First-principles data

| Compound | Space group | Functional | Remark | Result | measured |
|---|---|---|---|---|---|
| cubic cadmium(II) sulfide | F-43m, #216 | GGA-PBEsol | doubtful | mean electronic relative permittivity 6.443; long-wavelength refractive index (mean over directions) 2.538 | electronic permittivity = 5.27 (zincblende), refractive index = 2.5 (hawleyite, at 589 nm) |
| CsAuTe | Pmma, #51 | GGA-PBEsol | doubtful | mean electronic relative permittivity 6.671; long-wavelength refractive index (mean over directions) 2.583 | - |
| B3 calcium sulphide | - | revPBE+D3(BJ) | - | mean electronic relative permittivity 3.580; long-wavelength refractive index (mean over directions) 1.892; birefringence (extraordinary less ordinary index) 0.000 | - |
| orthorhombic silicon disulfide | - | PBE+D2 | - | mean electronic relative permittivity 4.269; long-wavelength refractive index (mean over directions) 2.066 | - |